Relaxed structures from a DFT study of interstitial O near the interface of amorphous ZrO2 on amorphous SiO2

They can include metastable forms and reference structures, such as a clean host or a free molecule. Learned potentials proposed many of the starting structures, and made any amorphous part.

A periodic cell (O151Si35Zr40, charge -2), relaxed in r2SCAN:
226
Lattice="11 0 0 0 11 0 0 0 24.5741" pbc="T T T"
O 6.977 3.606 0.063
Zr 8.028 7.301 0.144
Si 7.966 2.305 0.168
Zr 3.233 10.698 0.258
O 1.137 3.226 0.518
O 0.672 8.618 0.461
O 7.019 1.183 0.911
Zr 4.312 7.543 0.892
O 9.281 2.732 1.033
O 1.514 0.218 1.249
Zr 10.525 4.621 1.167
O 6.232 7.987 1.246
Zr 10.721 10.251 1.289
O 8.65 5.709 1.363
O 9.003 8.649 1.46
Zr 7.263 10.036 1.548
O 3.953 0.785 1.855
O 3.366 9.217 1.943
Zr 2.211 2.09 2.047
O 9.033 0.111 2.061
O 4.103 3.23 2.344
O 0.501 5.973 2.312
O 3.357 6.661 2.415
Zr 5.663 1.924 2.678
O 0.227 1.627 2.989
O 7.392 2.933 3.027
O 0.226 9.126 2.99
O 5.868 10.79 2.984
Zr 9.263 1.903 3.179
O 9.786 4.114 3.192
Zr 7.719 5.016 3.164
O 5.768 5.316 3.199
O 1.718 3.65 3.321
Zr 1.706 7.698 3.276
O 7.558 9.139 3.399
Zr 3.817 4.906 3.517
Zr 9.377 8.301 3.623
Zr 3.775 10.454 3.577
O 2.572 1.019 3.934
O 8.346 6.626 4.16
Zr 0.306 5.09 4.316
O 8.28 0.583 4.518
O 5.304 1.695 4.628
O 2.219 6.027 4.582
O 0.021 7.21 4.635
O 2.82 8.78 4.55
Zr 1.119 2.081 4.977
Zr 6.799 10.076 5.009
O 9.986 2.398 5.264
O 3.833 3.886 5.27
O 4.773 10.152 5.322
O 7.409 4.508 5.449
O 9.261 9.064 5.517
O 0.322 0.205 5.564
O 6.261 8.143 5.604
O 4.532 6.284 5.747
O 1.229 3.951 5.768
O 10.009 5.29 5.887
Zr 6.607 6.247 6.176
Zr 4.224 8.311 6.245
Zr 9.334 0.386 6.263
Zr 4.413 2.23 6.362
O 2.362 1.559 6.638
Zr 8.914 3.73 6.559
Zr 2.747 5.219 6.586
Zr 10.098 7.292 6.568
O 7.468 10.617 6.875
Zr 1.297 10.645 7.225
O 8.432 1.904 7.283
O 8.205 6.89 7.275
O 0.369 8.679 7.319
O 2.812 9.348 7.394
O 5.934 2.934 7.549
O 0.883 6.088 7.541
O 4.838 0.639 7.679
O 3.321 6.809 7.833
O 3.444 3.781 7.877
O 5.134 8.688 8.035
O 10.503 0.106 8.088
O 0.467 3.272 8.135
O 6.015 5.767 8.213
Zr 6.812 1.044 8.334
O 9.032 4.499 8.388
Zr 1.661 7.769 8.657
O 2.366 0.341 8.863
Zr 2.076 2.385 8.949
Zr 4.105 10.274 9.077
Zr 0.01 4.831 9.232
Zr 5.287 3.902 9.326
O 9.92 6.812 9.284
Zr 7.938 6.097 9.357
Zr 4.837 7.265 9.547
O 6.15 10.485 9.62
O 8.469 0.897 9.683
O 3.207 8.496 9.836
O 6.863 7.678 9.948
O 6.33 2.232 10.013
O 0.508 9.174 10.035
O 3.842 2.491 10.068
Zr 10.251 0.041 10.159
O 1.211 6.428 10.199
O 0.752 1.442 10.299
O 7.062 4.543 10.311
O 4.121 5.521 10.341
O 1.497 3.899 10.484
O 9.887 3.867 10.824
Zr 8.169 2.656 10.897
Zr 10.555 7.719 11.017
O 9.145 9.354 10.967
Zr 7.111 9.496 11.046
O 4.002 10.851 11.341
O 5.079 8.519 11.44
O 8.767 6.566 11.591
O 9.755 1.361 11.78
Zr 0.262 2.679 11.865
Zr 2.459 5.375 11.866
Zr 3.889 1.959 12.042
O 7.142 0.05 12.3
Si 4.187 9.564 12.323
O 3.511 3.826 12.425
O 0.802 6.949 12.537
O 2.005 1.476 12.695
O 7.5 2.646 12.726
O 7.265 8.197 13.011
O 2.752 9.248 13.031
O 0.875 4.289 13.133
Si 8.373 6.973 13.095
Si 6.848 1.283 13.311
O 5.26 1.569 13.387
O 3.374 6.409 13.392
O 5.185 9.74 13.639
O 9.71 7.683 13.709
Si 0.219 7.091 14.047
O 7.795 5.85 14.086
Si 1.458 1.325 14.227
O 0.171 2.29 14.199
Si 6.251 8.689 14.238
Si 2.019 9.433 14.469
O 1.109 10.773 14.463
O 9.442 3.954 14.698
Si 0.095 4.098 14.651
Si 4.291 6.269 14.682
O 5.511 7.362 14.733
O 7.476 0.956 14.772
O 4.875 4.754 14.825
O 1.024 8.239 14.829
O 0.17 5.779 14.922
O 2.661 1.791 15.188
Si 8.274 4.867 15.299
O 7.237 9.38 15.328
O 3.114 9.537 15.647
O 7.059 3.966 15.903
Si 7.773 10.834 15.863
Si 5.456 3.948 16.103
O 3.545 6.54 16.121
O 0.611 3.774 16.198
O 4.91 2.432 16.292
O 9.33 10.88 16.34
O 8.762 5.815 16.539
Si 3.423 1.897 16.61
O 0.441 1.274 17.143
O 6.981 0.146 17.237
Si 3.439 9.903 17.172
O 3.369 0.49 17.378
Si 0.954 2.822 17.43
O 4.873 4.678 17.446
Si 4.254 6.174 17.53
O 4.96 9.549 17.504
Si 10.073 0.535 17.627
O 2.564 2.864 17.584
O 5.565 7.065 17.81
Si 8.975 5.724 18.13
O 2.519 9.073 18.204
Si 6.218 10.182 18.26
O 9.205 1.671 18.412
O 8.874 4.197 18.614
O 10.332 6.464 18.612
O 3.195 6.502 18.708
O 7.091 8.912 18.761
O 10.333 10.399 18.753
O 0.278 3.237 18.851
O 7.825 6.436 18.974
Si 6.574 7.396 19.009
Si 9.715 2.985 19.222
Si 2.64 7.907 19.325
O 5.875 0.058 19.571
O 1.199 7.663 19.936
Si 10.682 7.164 20.031
Si 9.814 10.091 20.264
O 9.8 8.481 20.395
O 5.899 7.147 20.452
O 3.631 8.407 20.523
O 8.333 10.666 20.556
Si 6.892 0.352 20.793
O 9.493 2.838 20.824
O 7.057 1.945 20.948
O 10.478 6.087 21.233
O 10.808 10.829 21.314
Si 4.662 7.517 21.417
Si 8.186 2.753 21.784
O 3.845 6.21 21.903
O 6.206 10.778 22.127
O 7.634 4.223 22.153
O 5.319 8.36 22.647
O 0.992 7.442 22.746
Si 0.336 0.258 22.782
O 0.911 1.793 22.755
Si 10.621 6.511 22.806
O 2.502 4.037 22.93
O 5.1 4.154 22.902
Si 3.772 5.069 23.077
O 1.626 10.204 23.087
O 8.431 1.972 23.197
O 9.363 7.386 23.271
Si 6.085 9.661 23.265
Si 6.595 4.559 23.368
Si 1.878 2.734 23.689
Si 1.518 8.616 23.692
O 6.704 6.092 23.779
O 10.74 5.288 23.857
O 7.487 9.331 23.995
O 10.33 10.964 23.98
O 3.095 8.572 24.071
O 3.02 1.736 24.278
O 3.815 5.857 24.475
O 5.21 10.223 24.513

A periodic cell (O151Si35Zr40), relaxed in r2SCAN:
226
Lattice="11 0 0 0 11 0 0 0 24.5741" pbc="T T T"
O 7.051 3.704 0.097
Zr 8.064 7.36 0.139
Si 8.013 2.385 0.205
Zr 3.309 10.781 0.217
O 0.782 8.726 0.546
O 1.25 3.275 0.558
O 7.04 1.264 0.928
Zr 4.347 7.599 0.904
O 9.324 2.804 1.099
Zr 10.631 4.634 1.174
O 1.625 0.304 1.256
O 6.266 8.005 1.251
O 9.047 8.735 1.416
Zr 10.802 10.4 1.36
O 8.742 5.857 1.511
Zr 7.26 10.087 1.497
O 3.98 0.888 1.885
O 3.383 9.252 1.925
O 9.02 0.149 2.038
Zr 2.24 2.13 2.112
O 0.663 5.893 2.315
O 4.171 3.372 2.533
O 3.465 6.694 2.495
Zr 5.675 1.961 2.724
O 0.196 1.462 2.969
O 7.392 3.029 3.006
O 0.22 9.16 3.019
O 5.837 10.792 2.957
Zr 9.268 1.906 3.168
Zr 7.896 5.005 3.219
Zr 1.677 7.674 3.247
O 9.83 4.143 3.262
O 7.534 9.119 3.335
Zr 9.354 8.295 3.448
O 1.586 3.515 3.464
Zr 3.728 10.454 3.542
Zr 3.98 5.066 3.716
O 5.967 5.496 3.685
O 2.566 1.022 3.976
O 8.198 0.599 4.432
Zr 0.386 5.019 4.396
O 8.357 6.658 4.386
O 10.937 7.136 4.467
O 2.756 8.768 4.547
O 2.212 5.999 4.649
O 5.395 1.698 4.672
Zr 6.696 10.104 4.906
Zr 1.143 1.988 5.079
O 10.018 2.339 5.247
O 4.693 10.198 5.285
O 3.887 3.871 5.388
O 9.261 9.108 5.372
O 7.637 4.408 5.515
O 6.166 8.171 5.53
O 4.487 6.287 5.67
O 0.307 0.148 5.781
Zr 6.547 6.204 5.774
O 1.276 3.889 5.901
O 10.19 5.318 6.112
Zr 9.226 0.337 6.159
Zr 4.145 8.383 6.236
Zr 9.839 7.324 6.311
Zr 4.487 2.181 6.408
O 2.45 1.626 6.701
Zr 9.074 3.632 6.672
Zr 2.78 5.164 6.675
O 7.302 10.644 6.776
O 8.404 1.827 7.242
O 8.059 6.78 7.157
O 0.49 8.029 7.228
Zr 0.854 10.079 7.359
O 2.805 9.721 7.458
O 4.894 0.553 7.646
O 3.18 7.022 7.571
O 5.957 2.873 7.684
O 9.808 10.328 7.914
O 3.463 3.68 8.021
O 5.111 8.737 8.006
O 0.03 3.031 8.133
O 1.285 5.473 8.148
O 5.839 5.754 8.198
Zr 6.795 0.968 8.329
Zr 1.87 2.27 8.611
O 8.814 4.234 8.609
O 0.912 0.478 8.828
Zr 1.693 7.378 8.934
Zr 7.813 6.043 9.076
Zr 4.024 10.348 9.09
Zr 5.136 3.992 9.35
Zr 10.839 4.61 9.38
O 9.823 6.503 9.369
Zr 4.91 7.359 9.457
O 8.447 1.151 9.728
O 3.358 1.286 9.651
O 0.45 8.922 9.707
O 6.093 10.441 9.729
O 3.199 8.498 9.793
O 6.948 7.604 9.942
Zr 10.115 10.841 9.888
O 3.755 5.792 10.044
O 5.988 2.197 10.183
O 6.891 4.633 10.334
O 1.407 3.49 10.431
O 1.071 6.231 10.645
Zr 7.983 2.907 10.752
O 9.075 9.282 10.775
O 9.874 3.67 11.045
Zr 10.429 7.674 11.045
O 4.035 3.65 11.147
Zr 7.06 9.367 11.148
O 0.425 0.546 11.403
O 3.893 10.572 11.445
O 5.124 8.312 11.462
Zr 4.232 1.665 11.56
Zr 2.605 5.04 11.607
O 10.028 0.856 11.811
Zr 0.28 2.558 12.103
O 8.968 6.64 12.06
O 7.315 10.924 12.309
Si 4.195 9.291 12.38
O 2.443 1.955 12.562
O 7.815 2.473 12.639
O 0.392 7.864 12.733
O 5.426 1.568 13.118
O 0.971 4.308 13.146
Si 6.995 1.2 13.241
O 3.478 5.876 13.195
O 7.279 8.212 13.177
O 2.95 8.674 13.209
Si 8.409 7.052 13.497
O 5.227 9.732 13.591
Si 1.936 1.452 14.048
O 0.391 1.879 13.992
O 2.108 10.882 14.202
O 7.721 5.862 14.346
Si 0.091 7.607 14.29
Si 6.171 8.658 14.336
O 9.642 4.148 14.475
O 9.486 7.79 14.467
Si 0.236 4.561 14.616
Si 4.319 6.031 14.562
O 5.362 7.295 14.59
Si 2.35 9.353 14.567
O 7.448 0.895 14.76
O 5.065 4.604 14.81
O 0.458 6.143 14.832
O 2.84 2.222 15.117
O 0.985 8.679 15.094
Si 8.403 4.77 15.34
O 7.04 9.368 15.505
O 3.412 9.279 15.786
O 3.468 6.299 15.937
Si 7.648 10.842 15.947
O 7.225 3.822 15.957
O 0.709 3.884 16.007
Si 5.608 3.924 16.184
O 4.961 2.472 16.53
O 9.189 10.905 16.469
Si 3.408 2.023 16.612
O 9.132 5.477 16.597
O 3.098 0.523 17.092
O 0.289 1.443 17.062
O 6.795 0.29 17.239
Si 0.884 2.957 17.316
Si 3.356 9.951 17.254
O 5.077 4.857 17.422
Si 4.205 6.237 17.388
O 2.485 2.929 17.595
O 5.322 7.388 17.622
Si 9.988 0.666 17.665
O 4.744 9.853 17.996
Si 8.931 5.74 18.169
O 2.339 9.112 18.188
O 9.128 1.821 18.449
O 7.623 6.59 18.405
Si 6.161 10.405 18.411
O 3.102 6.523 18.54
O 0.139 3.493 18.66
O 10.2 6.561 18.716
Si 6.441 7.561 18.78
O 7.023 9.075 18.753
O 10.35 10.585 18.82
O 8.694 4.359 18.965
Si 9.671 3.123 19.264
Si 2.59 7.906 19.253
O 5.981 0.312 19.713
O 1.21 7.609 19.971
Si 10.669 7.234 20.098
O 5.894 7.151 20.253
Si 9.871 10.207 20.325
O 3.631 8.396 20.412
O 9.859 8.598 20.45
O 8.397 10.767 20.671
Si 7.003 0.532 20.924
O 9.665 2.893 20.882
O 7.198 2.117 21.048
O 10.477 6.159 21.303
Si 4.718 7.566 21.288
O 10.888 10.911 21.374
Si 8.364 2.881 21.857
O 3.951 6.274 21.89
O 7.814 4.351 22.233
O 6.294 10.981 22.26
O 5.405 8.492 22.453
Si 0.408 0.343 22.833
O 0.981 1.877 22.805
O 1.048 7.5 22.82
O 5.202 4.221 22.89
Si 10.679 6.577 22.858
O 2.592 4.114 22.952
Si 3.872 5.142 23.064
O 1.697 10.283 23.143
Si 6.132 9.722 23.228
O 8.565 2.076 23.267
O 9.44 7.466 23.333
Si 6.685 4.634 23.375
Si 1.989 2.801 23.702
Si 1.584 8.686 23.744
O 6.75 6.169 23.792
O 10.78 5.341 23.908
O 10.415 0.052 24.047
O 7.516 9.346 23.979
O 3.179 8.634 24.052
O 3.14 1.788 24.239
O 3.898 5.922 24.474
O 5.275 10.212 24.539

A periodic cell (O151Si35Zr40), relaxed in r2SCAN:
226
Lattice="11 0 0 0 11 0 0 0 24.5741" pbc="T T T"
O 7.052 3.712 0.097
Zr 8.071 7.374 0.132
Si 8.015 2.395 0.211
Zr 3.314 10.79 0.244
O 0.793 8.726 0.537
O 1.25 3.294 0.555
O 7.065 1.267 0.941
Zr 4.361 7.603 0.914
O 9.329 2.824 1.097
Zr 10.642 4.649 1.183
O 1.63 0.312 1.286
O 6.278 8.012 1.25
Zr 10.813 10.393 1.341
O 9.062 8.748 1.408
O 8.738 5.867 1.499
Zr 7.278 10.108 1.502
O 4.006 0.892 1.896
O 3.391 9.258 1.948
O 9.056 0.16 2.054
Zr 2.273 2.166 2.112
O 0.64 5.955 2.315
O 4.194 3.368 2.537
O 3.484 6.7 2.505
Zr 5.692 1.966 2.79
O 0.231 1.589 2.966
O 7.413 3.036 3.024
O 0.228 9.175 3.009
O 5.877 10.806 2.974
Zr 9.285 1.933 3.16
Zr 7.893 5.027 3.208
Zr 1.706 7.706 3.238
O 9.844 4.17 3.257
O 7.554 9.111 3.325
O 1.657 3.609 3.438
Zr 9.377 8.299 3.443
Zr 3.758 10.481 3.552
Zr 3.951 5.049 3.739
O 5.965 5.464 3.7
O 2.592 1.062 3.987
O 8.188 0.622 4.432
Zr 0.381 5.089 4.387
O 8.394 6.648 4.377
O 10.961 7.195 4.503
O 2.216 6.05 4.647
O 2.724 8.822 4.56
O 5.336 1.704 4.718
Zr 6.759 10.055 4.927
Zr 1.153 2.064 5.045
O 4.767 10.124 5.238
O 9.993 2.374 5.258
O 3.804 3.831 5.39
O 9.236 9.122 5.381
O 0.262 0.198 5.532
O 7.647 4.391 5.532
O 6.221 8.109 5.528
O 4.494 6.213 5.681
Zr 6.554 6.146 5.81
O 1.226 3.943 5.878
Zr 9.226 0.418 6.145
O 10.171 5.358 6.104
Zr 4.194 8.312 6.19
Zr 9.83 7.349 6.324
Zr 4.389 2.176 6.465
O 2.335 1.573 6.739
Zr 9.099 3.652 6.685
Zr 2.752 5.141 6.717
O 7.379 10.621 6.82
Zr 1.052 10.138 6.995
O 8.071 6.77 7.171
O 0.478 8.158 7.235
O 2.931 9.634 7.211
O 8.379 1.861 7.284
O 4.892 0.502 7.585
O 3.195 7.004 7.598
O 5.879 2.847 7.728
O 10.103 10.525 7.844
O 3.377 3.68 8.044
O 5.12 8.749 7.968
O 0.076 3.053 8.109
O 1.198 5.579 8.083
O 5.839 5.758 8.184
Zr 6.765 0.934 8.356
O 8.835 4.24 8.631
O 1.532 0.029 8.738
Zr 1.732 2.102 8.826
Zr 1.642 7.443 8.904
Zr 3.827 10.412 8.973
Zr 7.785 6.037 9.097
Zr 5.089 3.981 9.367
Zr 10.864 4.659 9.354
O 9.802 6.533 9.379
Zr 4.904 7.423 9.418
O 3.509 1.426 9.634
O 3.161 8.549 9.733
O 6.021 10.473 9.738
O 8.482 1.057 9.802
Zr 10.315 10.728 9.789
O 6.951 7.639 9.925
O 0.417 8.914 9.861
O 3.8 5.808 10.059
O 6.02 2.2 10.217
O 6.869 4.62 10.311
O 0.31 1.347 10.392
O 1.455 3.648 10.431
O 1.069 6.28 10.607
Zr 8.01 2.886 10.678
O 9.102 9.342 10.827
O 9.872 3.739 11.046
Zr 10.374 7.639 11.094
Zr 7.061 9.426 11.104
O 4.033 3.659 11.217
O 5.099 8.362 11.427
O 3.802 10.615 11.45
Zr 4.289 1.669 11.561
Zr 2.637 5.116 11.575
Zr 0.276 2.628 11.998
O 8.89 6.622 12.077
Si 4.157 9.32 12.345
O 7.311 10.906 12.358
O 2.364 1.869 12.508
O 7.907 2.442 12.577
O 0.389 7.739 12.767
O 10.701 0.902 12.953
O 5.481 1.624 13.127
Si 7.048 1.227 13.236
O 0.956 4.256 13.213
O 3.448 5.917 13.216
O 7.234 8.228 13.172
O 2.927 8.652 13.172
Si 8.345 7.06 13.511
O 5.168 9.763 13.577
Si 1.945 1.361 13.984
O 0.287 1.741 14.035
O 2.076 10.817 14.203
Si 0.052 7.564 14.321
Si 6.128 8.698 14.314
O 7.671 5.877 14.379
O 9.59 4.146 14.479
O 9.449 7.787 14.467
Si 0.184 4.551 14.64
Si 4.298 6.064 14.572
O 5.329 7.333 14.604
Si 2.338 9.282 14.553
O 7.489 0.953 14.769
O 5.043 4.634 14.802
O 0.405 6.117 14.918
O 2.73 2.206 15.075
O 0.968 8.639 15.097
Si 8.358 4.772 15.352
O 6.996 9.418 15.48
O 3.402 9.233 15.769
Si 7.634 10.871 15.938
O 0.635 3.794 15.994
O 7.185 3.813 15.959
O 3.449 6.305 15.954
Si 5.568 3.924 16.165
O 4.901 2.466 16.448
O 9.17 10.881 16.48
Si 3.359 2.005 16.561
O 9.096 5.464 16.613
O 3.076 0.496 17.02
O 0.275 1.392 17.084
O 6.782 0.319 17.233
Si 3.35 9.93 17.227
Si 0.851 2.912 17.325
O 5.04 4.831 17.422
Si 4.191 6.227 17.402
O 2.457 2.902 17.565
O 5.318 7.369 17.631
Si 9.965 0.629 17.684
O 4.74 9.863 17.968
Si 8.915 5.723 18.188
O 2.341 9.105 18.179
O 7.616 6.58 18.445
Si 6.156 10.412 18.395
O 9.115 1.794 18.464
O 3.096 6.519 18.559
O 0.127 3.461 18.669
O 10.192 6.538 18.727
O 7.02 9.078 18.72
Si 6.437 7.566 18.785
O 10.325 10.547 18.833
O 8.683 4.335 18.973
Si 9.657 3.098 19.276
Si 2.582 7.91 19.259
O 5.978 0.298 19.712
O 1.194 7.624 19.962
Si 10.66 7.223 20.104
O 5.888 7.183 20.262
Si 9.857 10.186 20.345
O 3.617 8.407 20.419
O 9.838 8.576 20.469
O 8.386 10.75 20.695
Si 6.993 0.525 20.929
O 9.663 2.876 20.892
O 7.197 2.11 21.044
O 10.491 6.149 21.312
Si 4.709 7.584 21.298
O 10.891 10.899 21.372
Si 8.358 2.873 21.863
O 3.948 6.286 21.893
O 7.815 4.347 22.229
O 6.272 10.992 22.265
O 5.396 8.505 22.465
Si 0.421 0.346 22.825
O 0.998 1.879 22.798
O 1.065 7.507 22.813
O 5.206 4.232 22.886
Si 10.693 6.586 22.863
O 2.599 4.119 22.952
Si 3.877 5.151 23.067
O 1.71 10.29 23.142
Si 6.126 9.734 23.239
O 8.56 2.074 23.272
O 9.455 7.48 23.331
Si 6.69 4.641 23.374
Si 1.991 2.811 23.706
Si 1.601 8.692 23.739
O 6.763 6.179 23.781
O 10.793 5.355 23.916
O 10.424 0.06 24.036
O 7.519 9.362 23.977
O 3.19 8.644 24.067
O 3.135 1.805 24.272
O 3.907 5.93 24.477
O 5.279 10.223 24.555

A periodic cell (O151Si35Zr40), relaxed in r2SCAN:
226
Lattice="11 0 0 0 11 0 0 0 24.5741" pbc="T T T"
O 7.05 3.722 0.121
Zr 8.048 7.399 0.096
Si 8.017 2.405 0.211
Zr 3.305 10.78 0.25
O 0.79 8.704 0.513
O 1.209 3.304 0.573
O 7.056 1.277 0.933
Zr 4.337 7.586 0.924
O 9.329 2.829 1.098
Zr 10.613 4.683 1.16
O 6.246 8.063 1.217
O 1.588 0.306 1.281
Zr 10.793 10.357 1.303
O 9.043 8.747 1.385
O 8.721 5.89 1.483
Zr 7.268 10.12 1.484
O 3.977 0.888 1.9
O 3.405 9.276 1.918
O 9.057 0.165 2.023
Zr 2.243 2.156 2.112
O 0.636 5.935 2.317
O 4.178 3.369 2.52
O 3.449 6.715 2.529
Zr 5.679 1.97 2.744
O 0.228 1.585 3.013
O 7.4 3.033 3.009
O 0.205 9.152 2.995
O 5.848 10.808 2.956
Zr 9.279 1.931 3.16
O 9.82 4.179 3.248
Zr 7.865 5.022 3.186
Zr 1.666 7.686 3.274
O 7.536 9.127 3.306
Zr 9.343 8.286 3.433
O 1.669 3.603 3.463
Zr 3.73 10.478 3.555
Zr 3.921 5.04 3.721
O 5.931 5.475 3.668
O 2.578 1.056 3.987
O 8.198 0.61 4.413
Zr 0.362 5.048 4.4
O 8.333 6.651 4.361
O 10.918 7.157 4.489
O 2.732 8.812 4.556
O 5.378 1.714 4.684
O 2.185 6.031 4.675
Zr 6.715 10.092 4.902
Zr 1.138 2.03 5.064
O 9.992 2.371 5.254
O 4.713 10.195 5.277
O 3.86 3.871 5.404
O 9.222 9.103 5.354
O 7.604 4.404 5.506
O 6.165 8.164 5.515
O 0.287 0.181 5.695
O 4.468 6.286 5.674
Zr 6.522 6.193 5.758
O 1.243 3.911 5.903
O 10.158 5.338 6.115
Zr 9.213 0.378 6.152
Zr 4.143 8.384 6.233
Zr 9.811 7.346 6.33
Zr 4.462 2.176 6.427
O 2.415 1.614 6.717
Zr 9.039 3.651 6.663
Zr 2.761 5.166 6.698
O 7.308 10.654 6.776
O 8.028 6.77 7.152
O 0.478 8.073 7.226
Zr 0.898 10.123 7.247
O 8.394 1.838 7.272
O 2.831 9.719 7.404
O 4.892 0.541 7.642
O 3.17 7.022 7.591
O 5.931 2.862 7.701
O 9.868 10.346 7.844
O 3.427 3.671 8.033
O 5.103 8.741 8
O 1.248 5.491 8.139
O 0.029 3.012 8.156
O 5.811 5.731 8.204
Zr 6.783 0.962 8.35
O 8.801 4.229 8.609
Zr 1.845 2.242 8.65
O 1.006 0.388 8.818
Zr 1.639 7.393 8.929
Zr 7.781 6.025 9.081
Zr 3.993 10.352 9.08
O 9.798 6.508 9.34
Zr 5.111 3.974 9.375
Zr 10.816 4.61 9.379
Zr 4.864 7.342 9.428
O 3.397 1.321 9.656
O 6.056 10.44 9.747
O 8.441 1.098 9.785
O 3.149 8.507 9.763
O 0.402 8.912 9.766
O 6.905 7.589 9.931
Zr 10.141 10.757 9.85
O 3.736 5.772 10.054
O 5.989 2.187 10.197
O 6.874 4.611 10.34
O 1.386 3.517 10.455
O 1.037 6.235 10.642
Zr 7.972 2.874 10.761
O 9.031 9.255 10.785
O 9.828 3.718 11.064
Zr 10.378 7.64 11.06
Zr 7.017 9.335 11.146
O 10.877 0.913 11.247
O 4.02 3.638 11.184
O 5.048 8.28 11.418
O 3.829 10.564 11.415
Zr 4.201 1.654 11.586
Zr 2.574 5.036 11.616
O 8.91 6.585 12.034
Zr 0.235 2.611 12.111
Si 4.11 9.261 12.325
O 7.364 10.837 12.355
O 2.389 1.933 12.565
O 7.915 2.361 12.652
O 0.326 7.847 12.751
O 5.472 1.535 13.082
O 7.195 8.123 13.142
O 1.016 4.357 13.197
O 3.43 5.835 13.226
O 2.859 8.68 13.167
Si 7.029 1.127 13.254
Si 8.348 6.987 13.472
O 5.168 9.675 13.519
O 0.341 1.92 14.002
Si 1.878 1.466 14.065
O 2.009 10.89 14.175
O 7.691 5.783 14.323
Si 0.025 7.614 14.311
Si 6.062 8.569 14.273
O 9.409 7.733 14.449
O 9.689 4.148 14.511
Si 2.275 9.367 14.535
Si 4.264 5.951 14.591
O 5.28 7.22 14.579
Si 0.277 4.593 14.662
O 7.387 0.79 14.799
O 5.046 4.543 14.824
O 0.441 6.178 14.886
O 2.819 2.194 15.142
O 0.923 8.698 15.094
Si 8.423 4.751 15.346
O 6.862 9.237 15.491
O 3.381 9.323 15.71
Si 7.702 10.596 15.82
O 9.278 10.11 15.88
O 7.258 3.79 15.962
O 3.446 6.225 15.985
O 0.767 3.957 16.075
O 9.854 0.419 16.201
Si 5.645 3.889 16.188
O 5.025 2.419 16.507
Si 3.451 2.04 16.622
O 9.125 5.502 16.591
O 3.12 0.56 17.156
Si 3.504 9.998 17.17
O 7.376 0.063 17.333
O 0.616 1.605 17.353
Si 1.069 3.163 17.446
O 5.136 4.841 17.425
Si 4.186 6.173 17.433
O 2.686 3.105 17.596
O 5.036 10.018 17.562
Si 10.263 0.822 17.753
O 5.226 7.385 17.752
Si 8.94 5.806 18.155
O 2.623 9.119 18.191
O 7.582 6.587 18.362
Si 6.345 10.383 18.363
O 9.368 1.939 18.535
O 3.056 6.435 18.575
O 10.185 6.687 18.666
O 0.301 3.723 18.776
O 10.387 10.573 18.764
Si 6.391 7.483 18.877
O 8.793 4.446 19.006
O 6.913 9.004 18.986
Si 2.67 7.887 19.242
Si 9.83 3.272 19.346
O 6.059 0.399 19.57
O 1.229 7.738 19.892
Si 10.701 7.308 20.056
O 5.908 6.964 20.339
Si 9.908 10.248 20.29
O 3.712 8.336 20.413
O 9.878 8.647 20.461
O 8.443 10.833 20.599
Si 7.035 0.578 20.837
O 7.254 2.156 21.017
O 9.732 3.01 20.957
O 10.525 6.201 21.24
Si 4.75 7.505 21.34
O 10.938 10.96 21.322
Si 8.387 2.926 21.868
O 3.917 6.276 21.973
O 6.304 10.964 22.133
O 7.799 4.379 22.256
O 5.44 8.481 22.456
Si 0.429 0.343 22.807
O 0.989 1.879 22.817
Si 10.681 6.597 22.812
O 1.048 7.528 22.774
O 5.188 4.209 22.922
O 2.574 4.11 22.975
Si 3.857 5.123 23.121
O 1.721 10.288 23.133
Si 6.136 9.764 23.176
O 8.561 2.102 23.27
O 9.417 7.459 23.278
Si 6.669 4.644 23.398
Si 1.962 2.813 23.735
Si 1.606 8.685 23.719
O 6.711 6.181 23.815
O 10.786 5.372 23.878
O 10.411 0.019 23.99
O 7.513 9.399 23.957
O 3.193 8.618 24.056
O 3.103 1.821 24.325
O 5.261 10.313 24.447
O 3.883 5.88 24.543
